Computed values

Crystal & Symmetry & System & Theory & Remark & Result \\
\hline
lithium tellurite & Cc, no. 9 & under biaxial strain of +1% in the (100) plane & PBE & doubtful & hole effective mass (harmonic mean over directions) 2.425 m0 \\
GeSiO4 & Cmmm & on the lattice of SnSiO4 & r²SCAN & - & hole effective mass (harmonic mean over directions) 1.438 m0 \\
HfNbNO3 & P21, no. 4 & under biaxial strain of -1% in the (001) plane & PBEsol & - & hole effective mass (harmonic mean over directions) 1.572 m0; strain energy 3.435 meV atom⁻¹; mean in-plane stress σ_∥ (positive = tensile) -4.766 GPa \\
Pb2HfTiO6 & P4/mmm, no. 123 & - & PBE & doubtful & hole effective mass (harmonic mean over directions) 0.453 m0 \\